DFT results

Crystal  Space group  Method  Energy of mixing from K2TlCl3 and K2InCl3 in the Immm structure [meV/atom]
K$_4$TlInCl$_6$  C2/m  MS0  0.002